LaB<sub>2</sub>C (R-3m) by DFT (r2SCAN) -> modulus of elasticity in shear 103 GPa, elastic modulus 249 GPa
Ti<sub>4</sub>ON<sub>3</sub> (R-3m) by DFT (r2SCAN) -> modulus of elasticity in shear 162 GPa, elastic modulus 405 GPa
kagome-staircase Ni<sub>3</sub>V<sub>2</sub>O<sub>8</sub> by r2SCAN+U -> modulus of elasticity in shear 71 GPa, elastic modulus 182 GPa
CsAuSn<sub>15</sub>Te<sub>15</sub> (cesium gold tin telluride) (P1) by DFT (r2SCAN) -> modulus of elasticity in shear 14 GPa, elastic modulus 35 GPa